Calculated properties

With DFT (PBEsol), we obtain for a substitutional Cd impurity at the Zn site (Cd_Zn) in RuZn₄ (space group I4/m) (substituted fraction x = 1/20) a density of electronic states g(E) within roughly 0.4 eV on either side of the Fermi level of 0.394 states/eV per atom.
With DFT (PBEsol), we obtain for BaTiS₄ (space group C2/c) a lowest zone-centre optic mode frequency (negative when imaginary) of 51.27 cm^-1.
Calculations on an atomically thin sheet of AlIn₂Se₃ (space group P1) (1-layer-thick film) with rev-vdW-DF2 yield an electron effective mass m* of 0.20 m₀.
With DFT (PBEsol), we obtain for the ZrSi2-type hafnium digermanide(110) surface (7.3 Å thin film) a specific surface energy of 1.78 J/m^2.
With DFT (r2SCAN), we obtain for Ge₃Sn₅ (space group Fmm2) an E_form of 0.05 eV atom⁻¹.
With hybrid DFT (HSE06), we obtain for a substitutional Ga impurity at the Al site (Ga_Al) (site 4 of 5) in Ag₂Cu₅Al₅ (space group P3m1) (doped with 20% gallium) a density of electronic states g(E) within roughly 0.4 eV on either side of the Fermi level of 0.264 states/eV per atom.
Calculations on NaPrO2 (space group I41/amd) with PET-OMat-S (machine-learned potential) yield a volume of 16.2 Å³ per atom.
Calculations on neutral O at an interstitial site (Oᵢ) in CuAl₅ (space group P3̄m1) (Cu-rich case, periodic cell with 24 atoms) with DFT-LDA (remark: doubtful: it includes the strain energy of another functional's geometry) yield a defect formation enthalpy ΔH_f of -4.32 eV.
Calculations on the YRhPdIn(110) surface (space group F4̄3m) (9.4 Å thin film) with BLYP (remark: doubtful: it includes the strain energy of another functional's geometry) yield a specific surface energy of 0.55 J/m^2.
Calculations on the Ag₂TeS₂Se(010) surface (space group Cmc2₁) (12.6 Å thin film) with DFT (PBEsol) yield a specific surface energy of 0.05 J/m^2.
With DFT (r2SCAN), we obtain for Ga3AlN3As (space group Cm) a density of electronic states g(E) within roughly 0.4 eV on either side of the Fermi level of 0.053 states/eV per atom.
With DFT (PBEsol), we obtain for SrNiO3 (space group P63mc) a bulk modulus B of 83 GPa.
With PBEsol+D3, we obtain for the Zn₂In₂O₅(112̄0) surface (space group R3m) (3.4 Å thin film) a conduction band minimum below the vacuum level of 4.60 eV.
Calculations on Ba₂Sn₂S₅O (space group I4/mmm) with hybrid DFT (HSE06) (remark: doubtful: it includes the strain energy of another functional's geometry) yield an E_form of -1.19 eV atom⁻¹.
With TM, we obtain for CuSiO₃ (copper(II) metasilicate) (space group Pmma) (remark: not the ground state) a largest atomic spin magnetic moment of 0.681 Bohr magnetons.
With PET-OMAD-S (machine-learned potential), we obtain for neutral Li at an interstitial site (Liᵢ) in Ge₂STe (space group Cc) (32-atom simulation cell, with respect to the elemental phases) a defect formation enthalpy ΔH_f of -0.67 eV.
With DFT-LDA, we obtain for TiNb₃S₈ (space group P3̄m1) an E_form of -1.40 eV atom⁻¹.
With DFT (PBEsol), we obtain for Si substituting for Sn (site 1 of 2) in Ni6AuIn3Sn2 (space group Pmm2) (1 in 4) a density of electronic states g(E) within roughly 0.4 eV on either side of the Fermi level of 0.621 states/eV per atom.
With r²SCAN+SOC, we obtain for Sc₂RuAl₃ (space group P6₃/mmc) a density of electronic states g(E) within roughly 0.4 eV on either side of the Fermi level of 0.570 states/eV per atom.
With DFT (r2SCAN), we obtain for a neutral vacancy on the Al sublattice (V_Al) (next to 1 N) in Al₃NP₂ (space group P6₃mc) (periodic cell with 48 atoms) a largest host-atom relaxation distance of 0.198 Å.
Calculations on the SrCuBi(112̄0) surface (space group R3m) (6.9 Å thin film) with hybrid DFT (HSE06) yield an ionization potential of 3.83 eV.
Calculations on a substitutional Ni impurity at the Rh site (Ni_Rh) in Nb₂IrRh (space group P4/mmm) (doped with 25% nickel) with DFT (PBEsol) yield a density of electronic states g(E) within roughly 0.4 eV on either side of the Fermi level of 0.807 states/eV per atom.
With hybrid DFT (HSE06), we obtain for a (010) film of Ti2GaGe3 (about 11 Å thick (on the ordered crystal's own axes), with Zr for the outermost Ti) an electron work function of 4.39 eV.
With DFT-LDA, we obtain for NiAl2B2 (space group P4/mbm) a theoretical bandgap of 0.00 eV.